| crystal | symmetry | method | one-third of the trace of the high-frequency dielectric tensor | orientationally averaged refractive index in the long-wavelength limit | optical anisotropy Δn (n<sub>e</sub> − n<sub>o</sub>) |
|---|---|---|---|---|---|
| cubic SnSi<sub>3</sub>C<sub>4</sub> | P-43m, no. 215 | DFT-LDA | 7.823 | 2.797 | 0.000 |